Relaxed structures from a DFT study of Zn on Hf's site near the interface of amorphous HfO2 on amorphous InGaZn4O7

They can include metastable forms and reference structures, such as a clean host or a free molecule. Learned potentials proposed many of the starting structures, and made any amorphous part.

A periodic cell (Ga11Hf39In11O157Zn45, charge +2), relaxed in HSE06:
263
Lattice="11 0 0 0 11 0 0 0 26.5684" pbc="T T T"
Zn 10.093 0.557 0.247
O 3.199 6.724 0.438
O 0.157 7.32 0.726
In 1.588 2.571 0.852
O 5.225 8.488 0.912
O 9.467 9.685 0.862
O 2.24 9.875 1.013
Zn 7.569 6.826 1.202
O 1.538 4.576 1.341
O 6.2 5.474 1.251
Zn 5.972 1.966 1.391
O 6.484 8.498 1.507
Zn 2.908 8.269 1.627
O 5.487 0.122 1.665
In 7.557 10.451 1.68
O 10.782 1.786 1.866
Zn 4.435 5.913 1.937
Zn 3.567 0.045 1.96
Zn 10.166 8.211 2.22
O 7.806 1.445 2.318
O 2.65 1.741 2.441
O 5.311 3.313 2.554
O 8.85 4.156 2.712
Zn 6.88 4.36 2.747
Ga 9.274 2.4 2.777
O 8.58 7.244 2.776
O 4.105 7.606 2.97
Zn 1.454 5.117 3.148
Zn 0.943 1.766 3.586
O 3.439 5.291 3.583
Zn 5.476 8.739 3.624
In 3.679 3.154 3.725
O 0.17 6.371 3.819
O 7.043 9.896 3.76
O 4.069 10.384 3.946
O 10.321 9.153 3.989
In 9.056 5.727 4.146
Zn 5.772 0.356 4.286
O 1.649 3.453 4.343
O 9.982 1.85 4.475
O 7.064 4.93 4.629
O 2.169 8.332 4.576
Ga 3.491 6.867 4.689
Zn 8.337 8.844 4.744
Ga 0.42 7.877 4.824
Zn 10.213 10.948 4.75
O 1.334 0.302 5.044
O 5.008 2.083 5.011
Ga 2.753 9.997 5.134
Zn 6.351 3.401 5.495
O 5.119 7.539 5.456
O 8.29 7.2 5.711
Zn 0.993 4.673 5.795
O 9.996 4.932 5.894
Zn 9.569 3.03 6.091
Zn 6.512 6.197 6.081
O 8.916 10.375 6.106
O 2.432 6.046 6.158
O 5.995 10.852 6.337
Ga 1.222 1.367 6.59
O 0.111 7.894 6.627
O 7.758 2.4 6.687
Zn 4.695 1.298 6.76
Zn 5.29 8.998 6.821
Ga 7.664 0.491 6.905
O 0.499 3.005 6.882
O 5.348 4.566 6.869
O 3.278 9.498 6.87
O 2.87 1.128 7.37
In 9.453 6.544 7.351
Zn 10.248 9.56 7.406
Zn 3.668 5.261 7.505
O 0.095 0.34 7.636
Zn 1.965 7.68 7.592
O 7.616 5.53 7.989
In 6.563 3.69 8.415
O 6.237 8.315 8.376
O 5.228 2.053 8.488
Ga 2.659 10.479 8.459
O 7.664 0.25 8.71
Zn 0.623 3.894 8.677
O 10.708 5.595 8.724
O 3.437 6.893 8.74
O 9.356 8.404 8.742
O 1.399 9.159 8.824
O 2.59 4.165 8.899
Zn 3.303 2.37 9.187
Ga 0.231 0.944 9.383
Zn 5.731 0.539 9.581
In 6.726 6.5 9.591
Zn 4.544 8.316 9.637
O 4.169 10.256 9.604
O 2.029 0.81 9.787
O 10.663 2.609 9.77
In 7.681 9.364 9.801
O 5.33 4.952 10.031
In 10.884 8.979 10.287
O 10.088 10.925 10.342
Zn 8.257 1.358 10.391
O 7.34 3.132 10.374
In 3.278 5.564 10.416
Ga 10.287 5.948 10.448
O 8.439 6.13 10.834
O 6.211 8.063 10.887
O 4.022 2.145 11.029
O 0.51 7.169 11.037
O 6.895 0.02 11.063
Zn 5.535 3.374 11.334
In 3.304 0.032 11.511
O 3.716 7.339 11.548
O 8.966 8.921 11.488
Zn 8.442 4.274 11.554
Zn 10.742 2.627 11.728
O 10.457 4.569 11.675
O 1.544 9.905 11.938
O 2.394 4.744 12.14
Zn 2.007 8.041 12.104
Zn 9.456 10.66 12.25
O 9.066 1.611 12.26
Zn 2.702 2.73 12.382
Zn 8.254 7.418 12.461
Ga 5.151 8.029 12.538
O 4.718 9.822 12.594
Zn 6.398 10.815 12.917
O 0.99 1.874 12.961
Zn 0.593 5.46 13.031
O 5.103 4.006 13.169
O 3.666 0.979 13.425
O 6.502 7.039 13.357
O 8.168 4.11 13.473
O 1.404 7.159 13.718
Zn 1.042 10.88 13.69
O 6.521 1.636 13.759
Ga 8.248 2.282 13.817
Zn 3.452 4.987 13.814
Zn 6.479 5.107 13.848
O 9.521 6.675 13.788
O 10.184 9.981 13.927
Zn 10.706 8.11 14.273
O 7.137 9.586 14.276
O 2.882 3.17 14.401
Hf 4.767 2.221 14.636
O 10.928 4.286 14.589
O 4.46 8.127 14.598
Zn 4.049 10.279 14.551
O 2.183 9.756 14.899
Hf 1.048 2.657 14.983
O 9.327 1.557 15.118
Hf 9.236 5.255 15.209
Hf 2.549 7.738 15.365
Hf 8.715 10.264 15.39
O 3 5.764 15.529
O 7.21 5.867 15.519
Hf 6.494 7.825 15.465
O 0.872 0.81 15.603
O 4.755 0.667 15.95
O 5.007 3.758 16.026
O 8.15 3.747 16.117
O 0.57 8.046 16.109
O 8.45 8.294 16.073
O 7.532 0.489 16.482
O 1.826 3.24 16.783
O 5.837 9.092 16.932
O 10.069 10.001 16.867
Hf 1.237 10.236 16.865
O 9.736 5.984 16.997
O 5.39 6.573 16.976
Hf 8.769 2.098 17.097
O 2.86 8.716 17.149
Hf 3.326 4.595 17.173
Hf 6.552 4.67 17.239
Hf 10.109 7.926 17.504
Hf 5.828 0.045 17.582
O 10.3 3.482 17.917
O 1.943 0.648 18.047
Hf 4.442 7.91 18.131
O 7.257 2.826 18.227
O 10.181 1.085 18.252
O 2.973 6.246 18.393
Hf 0.944 2.262 18.509
O 4.903 4.295 18.466
O 7.663 5.731 18.649
O 0.363 9.306 18.705
O 7.449 0.189 18.933
O 4.67 9.861 18.892
Hf 9.623 5.027 19.049
O 8.676 8.552 18.956
O 5.076 1.501 19.109
O 2.353 3.792 19.129
O 0.136 6.587 19.084
Hf 9.351 10.574 19.29
O 5.448 7.334 19.852
Hf 1.823 5.709 20.041
Hf 7.548 7.334 20.037
Hf 4.224 3.283 20.064
Hf 7.215 1.968 20.176
O 8.707 3.546 20.291
Hf 4.297 0.029 20.422
O 0.653 1.889 20.54
Hf 0.991 8.978 20.582
O 2.284 10.522 20.571
O 8.944 1.028 20.707
O 10.992 4.577 20.653
O 8.985 6.255 20.816
O 2.408 7.565 20.844
O 5.974 3.455 21.042
O 10.191 9.908 21.024
O 3.451 1.743 21.214
O 3.488 4.871 21.183
O 6.127 0.542 21.305
Hf 9.986 2.591 21.505
O 7.077 8.607 21.565
Hf 5.004 7.637 21.822
O 4.564 9.603 21.868
Hf 1.765 0.876 22.054
O 10.876 7.754 22.186
Hf 10.264 5.761 22.271
O 6.347 6.132 22.336
O 1.35 5.753 22.428
O 7.886 2.555 22.618
O 1.244 9.688 22.647
Hf 6.412 10.238 22.744
Hf 6.633 4.147 22.865
O 10.886 1.067 22.99
O 1.865 2.962 22.974
Hf 2.943 4.619 23.113
O 3.661 6.9 23.128
Hf 10.102 9.937 23.07
O 10.343 3.767 23.17
Hf 1.635 7.658 23.312
O 8.275 10.915 23.36
O 8.556 5.59 23.482
O 4.748 3.634 23.579
O 5.785 8.393 23.767
O 2.599 0.657 23.933
O 8.922 8.491 24.012
O 5.75 0.678 24.135
Hf 7.383 7.119 24.142
Hf 0.532 2.528 24.533
Hf 7.78 1.517 24.59
O 0.275 6.978 24.74
Hf 4.078 1.971 24.817
O 2.63 5.704 24.848
O 7.382 3.608 24.872
Zn 9.236 4.274 24.895
O 2.675 8.617 24.856
O 5.826 6.028 25.043
O 0.01 9.8 24.987
Hf 4.181 7.199 25.159
O 9.596 1.897 25.3
O 2.43 2.997 25.493
Hf 2.071 10.435 25.584
O 0.04 4.247 25.666
Hf 9.987 8.239 25.835
O 8.33 7.034 25.998
O 3.747 0.443 26.149
O 0.877 1.059 26.093
O 5.365 8.758 26.112
Zn 5.58 10.764 26.128
O 7.458 0.353 26.239
Zn 6.059 4.415 26.164
O 5.289 2.655 26.253
Hf 1.235 5.82 26.337

A periodic cell (Ga11Hf39In11O157Zn45, charge -1, net moment 1 μB), relaxed in HSE06:
263
Lattice="11 0 0 0 11 0 0 0 26.5684" pbc="T T T"
O 4.577 8.667 0.359
O 3.027 6.596 0.613
O 0.008 7.191 0.552
In 1.462 2.543 0.858
O 9.612 9.535 0.855
Zn 0.116 10.802 1.023
Zn 7.396 6.945 1.11
O 6.634 8.724 1.149
O 6.141 5.491 1.334
Zn 5.887 1.827 1.394
O 1.359 4.528 1.442
Zn 2.837 8.385 1.464
O 1.834 9.981 1.535
In 7.782 10.498 1.473
O 5.222 0.037 1.76
O 10.873 1.597 2.024
Zn 4.402 6.07 1.967
Zn 3.317 0.084 2.174
O 7.829 1.435 2.191
Zn 10.165 7.968 2.161
O 2.611 1.881 2.486
Ga 9.291 2.337 2.74
O 5.429 3.181 2.679
O 8.893 4.105 2.698
Zn 6.913 4.343 2.722
Zn 5.417 9.165 2.665
O 8.468 7.202 2.772
O 4.153 7.782 2.973
Zn 1.476 5.168 3.208
O 3.454 5.391 3.63
O 7.073 9.968 3.583
Zn 0.972 1.832 3.726
In 3.72 3.214 3.74
O 0.115 6.471 3.702
O 10.252 9.149 3.918
In 9.058 5.675 4.133
O 3.958 10.549 4.063
Zn 5.758 0.283 4.319
O 1.697 3.522 4.442
Zn 8.199 8.634 4.375
O 9.925 1.859 4.494
O 7.103 4.868 4.648
Ga 3.583 7.007 4.658
O 2.152 8.329 4.667
Zn 10.099 10.925 4.711
Ga 0.37 7.93 4.796
O 1.252 0.295 5.115
O 4.979 2.071 5.068
Ga 2.704 10.011 5.208
Zn 6.332 3.361 5.488
O 8.28 7.187 5.662
O 5.029 7.365 5.749
Zn 1.03 4.671 5.913
O 10.031 4.942 5.887
Zn 9.549 3.042 6.091
Zn 6.524 6.141 6.09
O 8.913 10.434 6.15
O 2.377 6.07 6.285
O 6.006 10.843 6.361
O 0.06 7.917 6.603
Ga 1.176 1.333 6.666
O 7.751 2.418 6.748
Zn 4.662 1.272 6.781
Zn 5.36 8.986 6.753
Ga 7.665 0.504 6.948
O 0.447 2.972 6.936
O 5.354 4.509 6.905
O 3.28 9.493 6.923
In 9.449 6.561 7.332
O 2.842 1.121 7.428
Zn 10.173 9.56 7.386
Zn 3.708 5.298 7.511
Zn 1.987 7.661 7.562
O 0.141 0.265 7.749
O 7.624 5.532 8.001
In 6.579 3.655 8.422
O 6.333 8.348 8.376
O 5.236 2.019 8.507
Ga 2.647 10.452 8.499
Zn 0.632 3.881 8.726
O 10.669 5.567 8.745
O 7.683 0.258 8.76
O 9.379 8.384 8.769
O 2.6 4.145 8.911
O 3.487 6.89 8.867
O 1.461 9.069 8.878
Zn 3.321 2.354 9.216
Ga 0.25 0.915 9.472
Zn 4.627 8.353 9.485
Zn 5.734 0.536 9.626
In 6.733 6.461 9.624
O 4.186 10.249 9.618
O 10.685 2.584 9.824
In 7.691 9.342 9.816
O 2.047 0.772 9.86
O 5.346 4.902 10.037
In 10.922 8.932 10.308
Zn 8.248 1.355 10.443
O 7.36 3.126 10.402
O 10.113 10.867 10.403
In 3.3 5.512 10.465
Ga 10.266 5.918 10.474
O 8.421 6.116 10.889
O 6.059 7.988 10.874
O 4.074 2.096 11.048
O 0.497 7.123 11.099
O 6.899 10.985 11.101
Zn 5.563 3.359 11.37
O 8.922 8.865 11.5
In 3.329 10.982 11.55
Zn 8.413 4.265 11.643
O 10.412 4.552 11.719
Zn 10.753 2.627 11.785
O 1.595 9.809 11.945
O 2.294 4.613 12.081
O 3.704 6.933 12.056
Zn 2.046 7.96 12.19
O 9.068 1.6 12.303
Zn 9.41 10.62 12.253
Zn 2.737 2.68 12.397
Zn 8.305 7.383 12.566
Ga 5.16 7.952 12.595
O 4.713 9.742 12.594
O 1.017 1.833 12.968
Zn 6.365 10.797 12.953
Zn 0.509 5.477 13.096
O 5.133 4.024 13.172
O 6.545 7.028 13.43
O 3.72 0.94 13.458
O 8.169 4.101 13.562
Zn 3.457 5.104 13.638
Zn 1.053 10.853 13.7
O 6.536 1.633 13.786
O 1.396 7.125 13.803
Ga 8.269 2.277 13.886
O 9.577 6.637 13.876
O 10.208 9.967 13.878
Zn 6.483 5.085 13.989
O 7.17 9.602 14.276
O 2.938 3.195 14.395
Zn 10.741 8.118 14.366
O 10.917 4.261 14.644
Zn 4.075 10.263 14.621
Hf 4.797 2.242 14.679
O 4.516 8.195 14.718
O 2.194 9.716 14.903
Hf 1.118 2.682 14.984
O 9.329 1.532 15.185
Hf 9.275 5.255 15.374
O 3.098 5.752 15.449
Hf 8.748 10.327 15.367
Hf 2.583 7.714 15.455
Hf 6.509 7.845 15.539
O 0.989 0.839 15.578
O 7.269 5.887 15.62
O 4.769 0.697 16.015
O 5.086 3.765 16.039
O 8.501 8.33 16.052
O 8.2 3.745 16.234
O 0.652 7.968 16.181
O 7.532 0.48 16.507
O 10.242 10.008 16.63
O 1.819 3.303 16.797
Hf 1.303 10.285 16.875
O 5.397 6.597 17.017
O 5.883 9.122 16.991
Hf 3.377 4.616 17.131
O 9.834 6.037 17.138
O 2.904 8.789 17.207
Hf 8.726 2.054 17.252
Hf 6.601 4.704 17.386
Hf 10.084 8.044 17.476
Hf 5.867 0.085 17.654
O 1.942 0.715 18.066
O 10.254 3.526 18.059
Hf 4.48 7.933 18.207
O 10.188 1.057 18.286
O 7.243 2.868 18.338
O 2.983 6.238 18.279
Hf 0.907 2.321 18.524
O 4.886 4.276 18.499
O 7.688 5.767 18.725
O 0.263 9.428 18.691
O 8.659 8.682 18.802
O 4.749 9.897 18.943
O 7.555 0.328 18.958
O 5.103 1.507 19.193
O 2.332 3.834 19.185
Hf 9.541 5.081 19.203
O 0.34 6.917 19.354
Hf 9.409 10.578 19.555
O 5.68 7.481 19.831
Hf 4.191 3.263 20.109
Hf 1.878 5.717 20.068
Hf 7.212 1.956 20.338
Hf 7.707 7.763 20.324
O 8.657 3.615 20.368
Hf 1.091 8.788 20.396
Hf 4.339 0.009 20.503
O 0.641 2.036 20.529
O 2.828 7.614 20.528
O 2.398 10.341 20.51
O 10.955 4.705 20.732
O 8.999 1.092 20.854
O 9 6.417 20.926
O 5.902 3.402 21.127
O 10.958 10.406 21.087
O 3.326 1.691 21.163
O 3.584 5.019 21.171
O 8.653 9.395 21.157
O 6.175 0.434 21.366
Hf 10.007 2.732 21.583
Hf 4.734 7.491 21.659
Hf 1.579 0.71 21.837
O 4.572 9.524 21.929
O 10.991 8.049 22.108
O 6.722 8.206 22.149
O 1.416 6.039 22.281
Hf 10.266 5.923 22.444
O 7.86 2.552 22.648
O 5.852 5.985 22.569
Hf 9.817 9.892 22.806
O 10.846 1.211 22.948
O 1.769 3.416 23.045
Hf 6.562 4.115 22.971
O 1.75 9.775 23.005
Hf 6.228 10.204 22.985
O 10.303 3.974 23.183
Hf 3.009 4.831 23.157
O 3.562 7.258 23.287
O 8.287 5.521 23.455
Hf 1.559 7.777 23.518
O 8.142 10.843 23.505
O 4.636 3.63 23.666
O 2.332 1.105 23.777
O 8.842 8.292 23.798
O 5.644 0.853 24.038
Hf 7.107 7.153 24.043
Hf 0.555 2.555 24.483
O 0 6.759 24.51
O 5.715 8.737 24.483
Hf 7.739 1.512 24.642
O 10.841 9.647 24.695
Hf 4.04 1.974 24.877
O 7.177 3.574 24.948
Zn 9.133 4.171 24.882
O 2.514 5.839 24.866
Hf 1.874 10.529 24.986
O 9.521 2.12 25.087
O 5.625 6.113 25.214
O 2.326 8.546 25.282
Hf 4.093 7.38 25.413
O 2.365 2.996 25.627
Hf 9.856 8.131 25.639
O 10.976 4.183 25.735
O 3.62 0.173 25.795
O 8.177 7.064 25.906
O 0.794 0.925 26.054
O 7.129 0.335 26.222
Zn 5.881 4.433 26.22
Zn 5.366 10.351 26.273
O 5.076 2.678 26.41
Hf 1.151 5.704 26.376
